1. non-crystalline SiO2 carrying 4.1 Si-CH3 terminations per nm² of surface, Cl atom (in Cl3Hf; bonded to Hf; one of 3 alike) of reacted HfCl4 (split into Cl3Hf (on O) and Cl (on Si)), at a coverage of 0.69/nm²: PBEsol ΔSCF on r2SCAN+rVV10 geometries (remark: not checked against measurements; one small patch, and a learned potential made the glass; other products may be lower) ΔBE(Cl 2p3/2) vs. Cl bonded to Hf in HfCl4(g) -1.44 eV